Within LDA, HfZr5C3N3 (Cm) (-1.2% biaxial strain in the (001) plane) is found to have a near-Fermi-level density of states (DOS, window half-width ≈ 0.4 eV) of 0.303 states/eV per atom. orthorhombic PtCoNi14 (Amm2) was studied in r2SCAN, where its near-Fermi-level density of states (DOS, window half-width ≈ 0.4 eV) equals 1.112 states/eV per atom, its spin polarization around the Fermi energy equals -74.62 % and its maximum local spin moment equals 2.039 μ_B. Within r2SCAN, La2Rh2SiGeN2 (Imma) is found to have a near-Fermi-level density of states (DOS, window half-width ≈ 0.4 eV) of 0.336 states/eV per atom. Within LDA (VWN), orthorhombic Fe5PdNi6 (Immm) is found to have a near-Fermi-level density of states (DOS, window half-width ≈ 0.4 eV) of 0.928 states/eV per atom, a spin polarization around the Fermi energy of -33.27 % and a maximum local spin moment of 2.683 μ_B. Within PBEsol, trigonal HfZrFe4 (P-3m1) is found to have a near-Fermi-level density of states (DOS, window half-width ≈ 0.4 eV) of 1.005 states/eV per atom, a spin polarization around the Fermi energy of -9.10 %, a G_Hill of 78.93 GPa, an isotropic Young's modulus in the Voigt–Reuss–Hill (VRH) scheme of 204.9 GPa, a second-order elastic constant C11 of 269.1 GPa and a second-order elastic constant C12 of 110.8 GPa. VPdPt (Pmmn) was studied in PBEsol, where its near-Fermi-level density of states (DOS, window half-width ≈ 0.4 eV) equals 0.764 states/eV per atom and its energy difference ΔE with respect to the Pmmm ordered configuration equals 1.147 meV/atom. orthorhombic In2Au4SbBi (Fmmm) was studied in HSE06, where its near-Fermi-level density of states (DOS, window half-width ≈ 0.4 eV) equals 0.310 states/eV per atom. tetragonal U2RuGa8 (P4/mmm) (+0.8% [001] uniaxial strain) was studied in LDA (remark: not the ground state), where its near-Fermi-level density of states (DOS, window half-width ≈ 0.4 eV) equals 1.212 states/eV per atom and its spin polarization around the Fermi energy equals 22.35 %. rhombohedral Ru2Co3Si10 (R-3m) (at 10 GPa) was studied in LAK, where its near-Fermi-level density of states (DOS, window half-width ≈ 0.4 eV) equals 0.342 states/eV per atom. Within SOGGA, tetragonal MgNb2Pt9 (P4/mmm) is found to have a near-Fermi-level density of states (DOS, window half-width ≈ 0.4 eV) of 0.538 states/eV per atom. monoclinic Ni5CoCu4Bi2 (Cm) was studied in HISS, where its near-Fermi-level density of states (DOS, window half-width ≈ 0.4 eV) equals 0.255 states/eV per atom, its spin polarization around the Fermi energy equals -4.21 % and its maximum local spin moment equals 1.982 μ_B. Within OFR2, pentlandite-type Co9Se8 is found to have a near-Fermi-level density of states (DOS, window half-width ≈ 0.4 eV) of 0.544 states/eV per atom.